H penetration into Rh(100), 1.7 × 10¹⁴ H atoms/cm², migration from the most favorable site no deeper than 2.15 Å to the most favorable one 2.15–4.3 Å deep by rev-vdW-DF2 => overall activation barrier Ea (not ZPE-corrected) 0.38 eV, ZPE(TS) − ZPE(IS) 0.07 eV, frequency factor at 300 °C 6.5e+12 s⁻¹
α-cristobalite SiO2(101) with 4.9 Q3 silanols (single Si-OH) per nm², reaction O-HfI3* + H → O-HfI2* + HI (ligand's removal by a hydrogen atom; following O-H* + HfI4 → O-HfI3* + HI; the grafted Hf is bonded to one O and one OH of the surface), surface supercell of 1.63 nm² by ωB97M-V//r²SCAN+rVV10 (remark: not checked against measurements; no saddle was found) => max(Ej − Ei) over all states i and later states j of the reaction path, including the desorbed state 0.65 eV
hydroxylated monoclinic HfO2(001) with 7.6 bridging OH/nm², reaction O-H* + ZrCp(NMe2)3 → O-Zr(C5H5)(NMe2)2* + HNMe2 (first ligand exchange), surface supercell of 1.06 nm² by rev-vdW-DF2//r²SCAN+rVV10 (remark: r2SCAN+rVV10 missed its lab check on barriers; a lower path may exist; crowded by its periodic images; includes a rearrangement after desorption) => max(Ej − Ei) over all states i and later states j of the reaction path, including the desorbed state 0.11 eV
inward diffusion of H at the Ru(0001) surface, the most weakly bound atom of an adsorbed layer of 10.5 H atoms/nm² (6 per cell), with the others left on the surface, from its most stable site on the surface to that up to 2.15 Å deep by r²SCAN+rVV10 on rescaled rev-vdW-DF2 geometries (remark: not checked against measurements; metastable, as a structure with another adatom moved lies lower; the saddle leads to a state with another adatom moved) => overall activation barrier Ea (not ZPE-corrected) 0.96 eV